First-principles data

Q: What does r2SCAN molecular dynamics give for the recoil ejection of TiCl from the surface of initially bare TiN(100), with N replaced by 3 Cl at 1.4 per nm² (kick along the outward normal to the group TiCl as a whole with ligands that it shared with its neighbours, which has 4 Ti-N and 3 Cl-Ti bonds to the surface and whose Ti lies 2.53 Å below the highest atom, 0.71 nm² cell at 0 K) (remark: not checked against measurements)?
A: The estimated final outward KE of escaped TiCl<sub>3</sub> following a recoil of 9.946 eV is 0.27 eV, the estimated final outward KE of escaped TiCl<sub>3</sub> following a recoil of 12.61 eV is 1.21 eV and the estimated final outward KE of escaped TiCl<sub>3</sub> following a recoil of 13.33 eV is 1.36 eV.